Calculated properties

Crystal; Space group; System; Functional; Remark; Result
MgMoF5; C2/c, no. 15; neutral vacant Mg site, 28-atom host supercell; GGA-PBEsol; not the ground state; "net spin moment of the cell 10 μB; largest spin moment on one atom 1.565 μB"
MnAl2Ge (001) surface; Cmcm, no. 63; slab thickness = 11.8 Å; HSE; -; computed band gap 0.00 eV
Cu3GeO4; Pmn21, no. 31; -; HSE; doubtful: it includes the strain energy of another functional's geometry; formation energy -0.88 eV per atom
Li4Hf3TiRh4Pb4; P-43m, no. 215; -; GGA-PBEsol; -; bulk modulus 131 GPa
zirconium tungstate; P-3m1, no. 164; -; PET-OMat-S+D3(BJ) (machine-learned potential); -; highest zone-centre vibration of the computed cell 1006 cm⁻¹
CaLa3Se4; Pm-3m, no. 221; -; HSE; -; density of states within about 0.4 eV of the Fermi level 0.420 states/eV per atom
PtNi3GeSi3; R3, no. 146; Co at the Pt position, 1 in every 4 substituted; r2SCAN+rVV10; -; substitution energy -0.53 eV
SnSiO4; Cmmm, no. 65; S at the O position (3-fold site), 1 in every 16 substituted; r²SCAN; -; substitution energy 4.26 eV
RhCu4Al5; P4/m, no. 83; -; GGA-PBEsol; without LO-TO splitting; highest zone-center phonon 370 cm⁻¹
CuAuIn; Imma, no. 74; -; r²SCAN; doubtful: the k-mesh, or the interpolation on it, may be too coarse; "lattice constant a 5.630 Å; lattice constant b 6.745 Å"
TiNH; P4/nmm, no. 129; -; GGA-PBEsol; -; volume 9.3 Å³ per atom
LiGaMn2O6; R3, no. 146; -; PBEsol+DMFT; -; "largest lasting moment of a d shell in the paramagnet 2.953 μB; largest instantaneous moment of a d shell 3.154 μB"
Ba6CaMg; -; (100) film, ~10 Å slab cut parallel to {110} of the tetragonal parent structure, with Y occupying the outermost Ca sites; HSE; -; computed band gap 0.00 eV
KSr2RuO5; Immm, no. 71; -; GGA-PBEsol; not the ground state; bulk modulus 88 GPa
BaNiGe; -; (001) film, about 8 Å thick (on the ordered crystal's own axes), with Sn for the outermost Ge; TASK; -; density of states within about 0.2 eV of the Fermi level 0.666 states/eV per atom
Sc2S2Se (100) surface; Immm, no. 71; slab thickness = 3.7 Å; GGA-PBEsol; -; electron affinity 4.31 eV
Y3SnGe3; Cmcm, no. 63; -; PET-MAD-S 1.6 (machine-learned potential); -; bulk modulus 66 GPa
CdCuBi4S8; C2/m, no. 12; -; r²SCAN; -; "density 6.209 g/cm³; mean distance to the nearest neighbour 2.537 Å; lattice constant a 12.89 Å; lattice constant b 3.990 Å; lattice constant c 14.68 Å; β of the conventional cell 116.0 °"
Ti2IrGe2; P4/mnc; (100) surface, 6.4 Å film; r²SCAN; -; surface energy 1.54 J/m²
Pd8In; -; (110) film, ≈12-Å-thick layer, film plane {100} in the underlying cubic frame, outermost Pd exchanged for Pt; HSE; -; computed band gap 0.00 eV
SrNi2ZnF8; Cmmm, no. 65; -; r2SCAN+rVV10; -; volume 12.9 Å³ per atom
SiSnBi; Cm, no. 8; -; GGA-PBEsol; -; bulk modulus 47 GPa
In2AlSb3; Cmc21; -; r²SCAN; -; density of states within about 0.4 eV of the Fermi level 0.314 states/eV per atom
MnFeAl (100) surface; P4/nmm, no. 129; slab thickness = 7.0 Å; rev-vdW-DF2; -; computed band gap 0.00 eV